First-principles data

Calculations on Ge2Al2Te5 [P-3m1, No. 164] (+2.4% biaxial strain in the (0001) plane, other dimensions held) with PW91 (remark: doubtful) yield a density of states within about 0.2 eV of the Fermi level of 0.108 states/eV per atom.

With DFT-PBE, we obtain for a sheet of HfTe2 a mean distance to the nearest neighbour of 2.897 Å, a height between the outermost atoms of 3.542 Å, a lattice constant a of 3.972 Å and a mean distance from the Te site to its 3 nearest neighbours of 2.897 Å.

With DFT-r2SCAN, we obtain for B2 GaCo (-1.6% uniaxial strain along [111]) a density of states within about 0.2 eV of the Fermi level of 0.510 states/eV per atom, a mean Fermi velocity of 2.649 10⁵ m/s, an energy relative to the unstrained cell of 2.532 meV/atom and a uniaxial stress, positive in tension of -5.404 GPa.

Calculations on Zn2HgS3 [P3m1, No. 156] (-0.5% biaxial strain in the (0001) plane) with PET-MAD-S 1.6 (machine-learned potential) yield an energy relative to the unstrained cell of 0.377 meV/atom and a mean in-plane stress, positive in tension of -0.575 GPa.

With GFN1-xTB (tight binding), we obtain for GaAl5As6 [Pmm2] (+2% uniaxial strain along [010]) a volume of 22 Å³/atom.

With DFT-HSE06, we obtain for a sheet of NiClI (+1.2% biaxial strain in its plane) (remark: doubtful) a magnetic moment of 0.7 μB/atom.

Calculations on SnSiGe2 [I-42d, No. 122] (-1% uniaxial strain along [001]) with DFT-PBE yield a volume of 25 Å³/atom.

Calculations on HgCdSTe [P3m1, No. 156] (-1% biaxial strain in the (0001) plane) with vdW-DF-C09 yield a lowest optical phonon at the zone centre (negative if imaginary) of 13.35 cm⁻¹.